Compound	System	Functional	Remark	Result
fluorinated monoclinic HfO2(001), with 7.6 bridging F per nm²	C atom (in C2H5O; bonded to 2 H, O and C) of reacted Si(OEt)4 (split into C6H15O3Si (on Hf and O) and C2H5O (on Hf)), coverage 0.95 per nm²	r2SCAN ΔSCF on r2SCAN+rVV10 geometries	its lab check passed, but had no case like this; one of several forms of this termination; the surface is metastable, as it has a lower form; other products may be lower	C 1s binding energy (referenced to the vacuum level of the adsorbate-free surface, calibrated to one measured line) 291.49 eV
amorphous In-Ga-Zn oxide (In:Ga:Zn = 2:3:1)	O atom (bonded to 2 In, 1 Ga and 1 Zn; 3.59 Å from the defect) (the lower in shift of 2 such) at an O vacancy holding two H (charge +2; as one H on metal and a hydroxyl; the missing O was bonded to 1 In and 2 Ga; nearest metals Ga at 1.9 Å, In at 2.1 Å, Ga at 2.5 Å, In at 3.1 Å and Ga at 3.5 Å)	r²SCAN	not checked against measurements; a learned potential made the glass; without the cell's charged background, about 0.2 eV higher per unit of positive charge; with the core hole its sign may differ	O 1s binding energy shift without final-state effects, relative to the O average in the defect-free film 0.43 eV; initial-state chemical shift of the O 1s XPS binding energy from the same atom's defect-free value 0.23 eV